We ran Meep, on r2SCAN with the gap of HSE06 on Ca₂TeBrCl (space group R3m) (gap: HSE06, wavelength: 190, period: 100, width: 30, height: 150) and found that its polarization extinction ratio (PER) of the wire grid at 190 nm is 35.9 dB and its pass-axis transmittance of the wire grid at 190 nm is 25 %. When BiHfSbO4S (space group P21/c) is calculated with r2SCAN+rVV10, the mass per unit volume is 8.35 g/cm3, the formation energy with respect to competing phases is 61 meV/atom and the E_coh per atom is 5.40 eV/atom. When the potassium zinc tin selenide K₂ZnSnSe₄ (space group I4̄2m) is calculated with DD-r2SCANH with spin-orbit coupling, the calculated VBM–CBM gap is 3.23 eV. When the (0001) surface plane of TaSi₂N₄ (space group P6₃/mmc) is calculated with r2SCAN, the specific surface energy is 0.06 J/m2. We ran r2SCAN on the (001) surface plane of Hf-Cu compound HfCu (space group P4/nmm) and found that its E_vac − EF is 4.46 eV. When the silver copper gold oxide Ag₂CuAuO₄ (space group P1̄) (temperature: 300) is calculated with Boltzmann equation in PET-MAD, on a structure that the potential relaxed and DFT didn't, the direction-averaged lattice thermal conductivity at 300 K from the phonon BTE with a machine-learning interatomic potential is 7.13 W m-1 K-1, the lattice thermal conductivity along the most conductive direction at 300 K from the Boltzmann transport equation with a machine-learned potential is 8.54 W m-1 K-1, the lattice contribution to the thermal conductivity at 300 K, minimized over direction (Boltzmann equation, ML interatomic potential) is 5.55 W m-1 K-1, the κL,max/κL,min at 300 K (MLIP, BTE) is 1.54, the κL,avg (300 K, isotopically pure, BTE, MLIP) is 7.22 W m-1 K-1 and the mean relative phonon linewidth at 300 K (BTE, machine-learning potential) is 1.49 %. We ran r2SCAN on the (011̄8) surface plane of sodium silver indium selenide NaAgIn₂Se₄ (space group R3̄m) and found that its ionisation energy is 5.18 eV. We ran r2SCAN on the Ru-Ga-Al compound RuGa₂Al (space group P4₂nm) and found that its mass per unit volume is 6.36 g/cm3 and its E_coh per atom is 4.34 eV/atom.